[HISS] (100)-oriented Al2AuZr surface (Cmcm, No. 63), film 10.2 angstroms in thickness (remark: doubtful: it includes the strain energy of another functional's geometry): E_surf = 1.8 J/m²
[DFT-LDA] (110)-oriented Al3Y4Zn surface (P4/mmm, No. 123), film 5.0 angstroms in thickness (remark: doubtful: it includes the strain energy of another functional's geometry): E_surf = 1.4 J/m²
[HSE] (100)-oriented AsCsK2O4 surface (I-42m, No. 121), film 6.4 angstroms in thickness: E_surf = 0.3 J/m²
[HSE] (11-20)-oriented N4Nb3Zr surface (P-6m2, No. 187), film 4.5 angstroms in thickness (remark: doubtful: it includes the strain energy of another functional's geometry): E_surf = 2.7 J/m²
[GGA-PBEsol] (0001)-oriented BPt4 surface (R-3m, No. 166), film 5.3 angstroms in thickness: E_surf = 1.4 J/m²
[MACE-MPA-0 (machine-learned potential)] (001)-oriented C2NTi8 surface (C2/m, No. 12), film 4.5 angstroms in thickness: E_surf = 1.8 J/m²
[DFT-LDA] (110)-oriented baddeleyite-type HfO2 surface, film 10.8 angstroms in thickness (remark: doubtful: it includes the strain energy of another functional's geometry): E_surf = 1.7 J/m²
[HSEsol] (10-10)-oriented Al3Ga2RuSc3 surface (P-62m, No. 189), film 5.7 angstroms in thickness (remark: doubtful: it includes the strain energy of another functional's geometry): E_surf = 1.8 J/m²
[GGA-PBEsol] (100)-oriented MgMnSi surface (P4/nmm, No. 129), film 5.7 angstroms in thickness: E_surf = 1.8 J/m²
[PET-MAD-S 1.6 (machine-learned potential)] BeAg2SnS4 (I-4), (100) surface, 8.4 Å film: E_surf = 0.8 J/m²
[HSE12s] SrZn2 (P63/mmc), (10-10) surface, 10.0 Å film (remark: doubtful: it includes the strain energy of another functional's geometry): E_surf = 0.5 J/m²
[HSE] (001)-oriented EuGa surface (C2/m, No. 12), film 15.7 angstroms in thickness (remark: doubtful: it includes the strain energy of another functional's geometry): E_surf = 0.5 J/m²
[r2SCAN+SOC] TaPt2 (I4/mmm), (110) surface, 9.5 Å film (remark: doubtful: it includes the strain energy of another functional's geometry): E_surf = 1.9 J/m²
[MACE-MPA-0 (machine-learned potential)] (010)-oriented CuHg2InSe4 surface (Cm, No. 8), film 8.4 angstroms in thickness: E_surf = 0.2 J/m²
[GGA-PBEsol] (100)-oriented Se5SrY4 surface (C2/m, No. 12), film 11.8 angstroms in thickness: E_surf = 1.0 J/m²
[HSE] (10-10)-oriented AlB6Hf2 surface (P6/mmm, No. 191), film 4.6 angstroms in thickness (remark: doubtful: it includes the strain energy of another functional's geometry): E_surf = 3.5 J/m²
[GGA-PBEsol] (0001)-oriented Au3Cu surface (P63/mmc, No. 194), film 11.7 angstroms in thickness: E_surf = 1.0 J/m²
[r²SCAN] (001)-oriented Pd8PtSn2 surface (Immm, No. 71), film 11.8 angstroms in thickness: E_surf = 1.4 J/m²
[OFR2] KNaCd2Sb2 (P-3m1), (11-20) surface, 9.6 Å film (remark: doubtful: it includes the strain energy of another functional's geometry): E_surf = 0.3 J/m²
[AM05] ScInS2 (P63/mmc), (11-20) surface, 9.2 Å film (remark: doubtful: it includes the strain energy of another functional's geometry): E_surf = 0.6 J/m²
[BEEF-vdW] (100)-oriented AuBaSc surface (P4/nmm, No. 129), film 7.2 angstroms in thickness (remark: doubtful: it includes the strain energy of another functional's geometry): E_surf = 0.7 J/m²
[SevenNet-l3i5+D3(BJ) (machine-learned potential)] (100)-oriented BiCa2OSbSr2 surface (I4mm, No. 107), film 11.9 angstroms in thickness: E_surf = 0.9 J/m²
[r²SCAN] GaAs (P42/mnm), (100) surface, 6.9 Å film: E_surf = 0.5 J/m²; vs measured: GaAs (F-43m): surface energy 0.87 J/m² ((110) face, fracture energy, fracture experiments)
[DFT-LDA] TiZn6 (R-3m), (0001) surface, 20.7 Å film (remark: doubtful: it includes the strain energy of another functional's geometry): E_surf = 1.6 J/m²